1. Pb3SnS2Te2 in Cm: DFT-r2SCAN median energy of the optical transitions 2.656 eV
2. GeSe2 in I-42d: DFT-PBEsol median energy of the optical transitions 4.355 eV
3. Mg3ZnSe2S2 in Cmm2, 1 + 1 superlattice: evGW@r2SCAN median energy of the optical transitions 8.592 eV
4. Ca2ZnCdP2 in Cm, 1 + 1 superlattice: HSE12 median energy of the optical transitions 4.242 eV
5. CsScCdS3 in Cmcm: DFT-r2SCAN median energy of the optical transitions 5.817 eV
6. SnSiO4 in Cmmm: DFT-HSE06 median energy of the optical transitions 13.35 eV
7. ordered Sn0.5Ge0.5Se2 in P2221, 2 + 2 superlattice: DFT-r2SCAN median energy of the optical transitions 4.942 eV
8. CaMgPN3 in Cm, 2 + 2 superlattice: RS-DDH median energy of the optical transitions 10.57 eV
9. ZrGeO4 in I41/a: LAK median energy of the optical transitions 9.094 eV
10. LaGaTeSe in Pm, 4 + 4 superlattice: DFT-PBEsol median energy of the optical transitions 3.152 eV
11. cubic strontium titanate in Pm-3m: revTPSS median energy of the optical transitions 5.679 eV
12. K2TaNbO6 in R3m, 2 + 2 superlattice: DFT-r2SCAN median energy of the optical transitions 6.446 eV